DFT results

r2SCAN run on MnWCoNi (Fmmm), +1.5% biaxial strain in the (001) plane, other dimensions held finished: calculated energy gap = 0.00 eV
HSE03 run on delafossite AgInO2 (R-3m) finished: calculated energy gap = 1.39 eV [experimental value: band gap 1.9 eV (α, delafossite)]